First-principles data

Task: estimate the PET-MAD-S 1.6 (machine-learned potential) result for AlZrIn6 (P4/mmm).
Answer: bulk modulus 62 GPa

Q: What does PBEsol give for CsRbK2Zn2O4 (Amm2)?
A: The bulk modulus is 29 GPa.

Q: What does HSE06 give for YTiSe (P4/nmm)?
A: The bulk modulus is 80 GPa.

Task: estimate the PBEsol result for Fr2K2OI2 (I4/mmm).
Answer: bulk modulus 12 GPa

Task: estimate the PET-OMat-S+D3(BJ) (machine-learned potential) result for Rb2TaSBr5 (I4mm).
Answer: bulk modulus 15 GPa

Task: estimate the PBEsol result for Hg2PbGeP4 (I-4).
Answer: bulk modulus 65 GPa

Task: estimate the PBEsol result for AgHg2GaSe4 (I-42m).
Answer: bulk modulus 56 GPa

Task: estimate the Stillinger-Weber (force field) result for Hg2ZnSe2Te (I-4m2).
Answer: bulk modulus 51 GPa

Q: What does MACE-MPA-0 (machine-learned potential) give for Y4HfZrZn6 (C2/m)?
A: The bulk modulus is 66 GPa.

Task: estimate the SevenNet-l3i5 (machine-learned potential) result for Sc2Pd3Pt (R-3m).
Answer: bulk modulus 155 GPa

Q: What does HSE06 give for ScRhPtPd (Pmmm)?
A: The bulk modulus is 192 GPa.

Q: What does r2SCAN give for InPSSe3 (P1)?
A: The bulk modulus is 20 GPa.